Crystal  Functional  Remark  Highest-frequency Γ mode without LO–TO splitting [cm⁻¹]
CsCl-type ruthenium aluminide  MACE-MPA-0 (machine-learned potential)  without LO-TO splitting  287